DFT results

free-standing α-PbO2-type (Pbcn) GeO2(100) slab with 4 cation layers, clean slab, indexed to a 4.3 × 5.3 × 4.8 Å bulk cell | one-shot HSE06 on r²SCAN+rVV10 orbitals and geometries (remark: not checked against measurements; the k-mesh can miss a band edge) | mean ionization potential (IP) of the top and bottom surfaces 9.65 eV | EA (average of both surfaces) 6.01 eV | calculated band gap E_g (counting any surface states) 3.64 eV
isolated system of one neutral neon atom and one neutral nickel atom, lowest state found, positive when the dipole vector (− to +) points toward Ni | scalar-relativistic r²SCAN | net electric dipole at a pair distance of 0.15 Å -1.76 D | net electric dipole at a pair distance of 0.2 Å -1.12 D | net electric dipole at a pair distance of 0.25 Å -0.56 D | net electric dipole at a pair distance of 0.3 Å 1.29 D | net electric dipole at a pair distance of 0.35 Å 1.39 D | net electric dipole at a pair distance of 0.4 Å 0.68 D